Calculated properties

| compound | space group | case | theory | remark | E_form [eV] |
|---|---|---|---|---|---|
| P₃S₄Y₈ | C2/m | neutral interstitial hydrogen, 30-atom cell, chemical potentials of the pure elements | BEEF-vdW | doubtful: it includes the strain energy of another functional's geometry | -0.36 |
| MgSSe₂Zn₂ | I-4m2 | neutral sulfur-on-magnesium antisite, 54-atom cell, chemical potentials of the pure elements | PET-MAD-S 1.6+D3(BJ) (machine-learned potential) | - | 4.79 |
| Mo3Re2S7Te3 | Cm | neutral S vacancy (site 4 of 7), 30-atom cell, from the pure elements | r2SCAN | doubtful: it includes the strain energy of another functional's geometry | 2.12 |
| Hf₅N₆Nb | R32 | neutral niobium-on-hafnium antisite (site 2 of 2), 48-atom cell, chemical potentials of the pure elements | PBEsol | - | 1.28 |